Computed values

[r²SCAN+rVV10] Gd-doped layered hexagonal AlN (8.33% of cation sites, layers held flat), clamped to the wurtzite phase's (0001) plane at +2% biaxial strain, one quasi-random Al44Gd4N48 cell (remark: the same calculation in HSE06 missed its lab check; 4f levels left out): calculated band gap (counting any defect levels) = 2.88 eV
[HSE06 on r²SCAN+rVV10 geometries] (Ga, Sb) co-doped anatase TiO₂ (2 Ga_Ti + 2 Sb_Ti in 8 f.u.), lowest arrangement found, stress-free, space group P2 (remark: not checked against measurements): calculated band gap = 4.46 eV
[HSE06 on r²SCAN+rVV10 geometries] polar orthorhombic (Pca21) Hf₀.₅Zr₀.₅O₂ with Al on 6.25% of the cation sites and compensating vacancies on 1.56% of the O sites, clamped to the polar phase's (001) plane at 0% biaxial strain, in its own lowest orientation, one quasi-random Hf15Zr15Al2O63 cell (remark: not checked against measurements): calculated band gap (counting any defect levels) = 5.17 eV
[HSE06 on r²SCAN+rVV10 geometries] α-PbO₂-structured TiO₂ with 2 Gd replacing Ti and 1 vacant O site for every 16 formula units, lowest arrangement found, stress-free, space group P1 (remark: not checked against measurements; the α-PbO2-type cell is partly reconstructed; the α-PbO2-type cell's phonons weren't tested; 4f levels left out): calculated band gap = 4.19 eV
[HSE06 on r²SCAN+rVV10 geometries] wurtzite AlN with Lu on 8.33% of the cation sites, (0001) film at -1% biaxial strain, one quasi-random Al44Lu4N48 cell, lowest unconstrained path found for polarization reversal in 48 formula units: calculated band gap (at the transition state) = 4.80 eV
[r2SCAN] tetragonal (P42/nmc) Hf₀.₅Zr₀.₅O₂ co-doped with Al on 6.25% and Gd on 6.25% of the cation sites, with compensating vacancies on 3.12% of the O sites, stress-free, one quasi-random Hf14Zr14Al2Gd2O62 cell (remark: not checked against measurements; the tetragonal cell is distorted, and is tetragonal only on average; 4f levels left out): calculated band gap (counting any defect levels) = 4.46 eV
[HSE06 on r²SCAN+rVV10 geometries] polar orthorhombic (Pca21) HfO2 with N on 6.25% of the anion sites and compensating vacancies on 3.12% of the O sites, stress-free, Hf32O58N4 cell, uniform polarization reversal with oxygen crossing the cation planes, through Pbcm: calculated band gap (at the transition state) = 4.24 eV
[HSE06 on r²SCAN+rVV10 geometries] Sn-doped SrTiO₃ perovskite (3 Sn replacing Ti per 8 f.u.), one quasi-random cell, stress-free, space group P1 (remark: not checked against measurements): calculated band gap = 3.71 eV
[LDA] polar orthorhombic (Pca21) Hf0.5Zr0.5O2 with Ga on 12.5% of the cation sites and compensating vacancies on 3.12% of the O sites, stress-free, one quasi-random Hf14Zr14Ga4O62 cell (remark: not checked against measurements): calculated band gap (counting any defect levels) = 3.78 eV
[HSE06 on r²SCAN+rVV10 geometries] rock salt Al0.75Sc0.25N with Ga on 50% of the cation sites, stress-free, one quasi-random Ga24Sc12Al12N48 cell (remark: this method missed its lab check): calculated band gap (counting any defect levels) = 3.36 eV
[HSE06 on r²SCAN+rVV10 geometries] 180° domain wall on (010) in polar orthorhombic (Pca21) HfO₂, with the tetragonal pattern kept and the polar layers shifted by half a cell (remark: not checked against measurements): calculated band gap (of a single domain, on the supercell's k-mesh) = 6.11 eV, calculated band gap (with the walls, on the supercell's k-mesh) = 6.06 eV, valence band maximum referenced to the monodomain VBM = 0.06 eV, CBM shift with respect to the single domain = 0.01 eV
[LDA] zb-AlN:Si with Si on 18.8% of cation sites and compensating cation vacancies on 6.25%, stress-free, one quasi-random Al36Si9N48 cell (remark: the same calculation in HSE06 missed its lab check): calculated band gap (counting any defect levels) = 1.97 eV